According to HSEsol, the (100) surface of MgCdZn2O4 (space group I-4m2) (8.8 Å film) has a theoretical Eg^dir of 2.524 eV.